Q: What does r2SCAN meta-GGA give for Sn as a dilute alloying solute in Cr3Si-type Mo3Si?
A: The enthalpy of solution of Sn substituting for Si is 0.51 eV, the solution energy of Sn on the Si site at saturation is 0.51 eV, the volume change per Sn atom substituting for Si is 8.1 Å3 and the binding energy between a vacancy and substitutional tin on the silicon site is 0.33 eV.